formula  space group  theory  total magnetic moment per atom [μB/atom]
Mn2C  Pbcn  r²SCAN  1.78
Cu4PdO5  C2/c  HSE06  0.00